DFT results

HSE06@PBE run on tetragonal ordered Mg0.625Cd0.375S (P-4), uniaxially strained by +0.5% along [100] finished: calculated smallest direct gap = 3.469 eV
PBE0@PBE run on alpha-PbF2 (Pnma), biaxially strained by +3.6% in the (001) plane finished: calculated smallest direct gap = 6.565 eV [observed: unstrained PbF2 (CaF2 type, Fm-3m): band gap = 5.0 eV (approximate)]
PBE run on orthorhombic NbLaPb2O6 (Pmm2) finished: calculated smallest direct gap = 2.136 eV
HSE06@PBE run on orthorhombic Zn3SSe2 (Cmc2_1), biaxially strained by -1.5% in the (100) plane finished: calculated smallest direct gap = 2.723 eV
GFN1-xTB (tight binding) run on wurtzite Si0.5Ge0.5 (P6_3mc) finished: calculated smallest direct gap = 1.043 eV
MS2 run on tetragonal Ruddlesden-Popper Sr3Hf2O7 (I4/mmm), at 2.5 GPa finished: calculated smallest direct gap = 4.124 eV
r2SCAN run on TiZr3O8 (I4/mmm), at 6 GPa finished: calculated smallest direct gap = 2.205 eV
HSE06@PBE run on PbGe2SeTe2 (P3m1) finished: calculated smallest direct gap = 0.800 eV
HSE06 run on tetragonal Ti2ZrHfO8 (P422) finished: calculated smallest direct gap = 4.684 eV
PBE run on AuCl, sheet, -0.5% biaxial strain in its plane finished: calculated smallest direct gap = 2.220 eV
PBE run on tetragonal Ti2CaBaO6 (P4/mmm), at the lattice parameters of SrCaTi2O6 finished: calculated smallest direct gap = 2.163 eV
TPSS run on CdHgBeTe3 (P3m1), +1.5% uniaxial strain along [1-100] finished: calculated smallest direct gap = 0.507 eV
HSE06@PBE run on triclinic ordered Hf0.25Zr0.75S2 (P1), uniaxially strained by -0.8% along [100] finished: calculated smallest direct gap = 2.050 eV
PBEsol run on rhombohedral TiZrSn2O6 (R3m) finished: calculated smallest direct gap = 2.188 eV
GW (G0W0 from PBE) run on ScTaO4 (Cmmm) finished: calculated smallest direct gap = 4.010 eV
rSCAN run on monoclinic Ge4SSe2Te (Pm), shear strain of +2.25% between the [100] and [010] directions finished: calculated smallest direct gap = 0.780 eV
r²SCAN+rVV10 run on tetragonal TaScLaKO6 (P4mm) finished: calculated smallest direct gap = 2.469 eV
LDA run on YScAl2N4 (Pmm2) finished: calculated smallest direct gap = 0.814 eV
SCAN run on tetragonal ordered W0.5Mo0.5O3 (P4/mmm) finished: calculated smallest direct gap = 0.527 eV
PBEsol run on orthorhombic AlGaTlP3 (Imm2) finished: calculated smallest direct gap = 0.839 eV
HSE06@PBE run on rhombohedral Pb2BaC2O6F2 (R-3m), biaxially strained by -0.75% in the (10-10) plane finished: calculated smallest direct gap = 5.306 eV
rSCAN run on 4H-Si (P63/mmc) finished: calculated smallest direct gap = 1.607 eV [observed: Si (phase not stated): smallest direct gap = 3.4 eV (4.2 K, at the Γ point)]
PBE0@PBE run on monoclinic ordered Si1.5Ge1.5N4 (Pm), biaxially strained by +2.4% in the (001) plane finished: calculated smallest direct gap = 5.123 eV
HSE06@PBE run on orthorhombic Sn2PbBaO6 (Pmm2) finished: calculated smallest direct gap = 2.879 eV
PBEsol+D3(BJ) run on wurtzite GaAs finished: calculated smallest direct gap = 0.595 eV [observed: GaAs (cubic, F-43m): band gap = 1.35 eV]
WC run on MoSeTe, 2D slab finished: calculated smallest direct gap = 1.377 eV
PBE run on monoclinic TiBaO3 (Pm), biaxially strained by +1.5% in the (001) plane finished: calculated smallest direct gap = 2.728 eV [observed: unstrained TiBaO3 (P4mm): smallest direct gap = 3.05 eV (298 K, optical absorption)]
PBE0 run on trigonal Al3PAsSb (P3m1), uniaxially strained by -1% along [11-20] finished: calculated smallest direct gap = 1.884 eV
rSCAN run on InGaAlP3 (P3m1) finished: calculated smallest direct gap = 1.259 eV
PBE0@PBE run on monoclinic GaIn7Te4Se4 (Pm), uniaxially strained by -1% along [100] (remark: doubtful: a single step from semilocal orbitals may not be sound here) finished: calculated smallest direct gap = 1.352 eV
HSEsol run on Sb2Te3, 2D slab, -3% equibiaxial in-plane strain finished: calculated smallest direct gap = 1.255 eV
PBE run on alpha-VSO5 (P4/n), antiferromagnetic order between adjacent (100) planes finished: calculated smallest direct gap = 1.123 eV